Simulation summary

| formula | symmetry | case | method | remark | result |
|---|---|---|---|---|---|
| Zn2MgS3 | P31m | - | LAK | - | calculated widest gap near the Fermi level 3.482 eV; calculated gap between filled and empty levels 3.482 eV |
| Ru2TaTi | Cmmm | Hf on the Ti site (site 2 of 2), 1 out of 6 | PBEsol | - | substitution energy 0.23 eV |
| B2 GaCo | Pm-3m | Ca on the Ga site, with 12.5% calcium | PBEsol | - | density of states within about 0.4 eV of the Fermi level 0.545 states/eV per atom |
| ilmenite-type calcium stannate | - | K on the Ca site, 1 out of 6 | HSE06 | - | substitution energy 6.12 eV |
| GaPt2Mg | P6_3/mmc | - | r2SCAN+SOC | doubtful: it includes the strain energy of another functional's geometry | formation energy -0.72 eV/atom |
| BiMoO4 (010) surface | Pnc2 | 5.4 Å thin film | r2SCAN+SOC | - | magnetic moment 0.14 μB/atom |
| aluminum selenide | Cmc2_1 | - | rVV10 | - | electron effective mass 0.17 m_e |
| In8P5Sb3 | Cm | neutral Li interstitial, 32-atom cell, from the pure elements | r²SCAN | doubtful | formation energy -0.22 eV |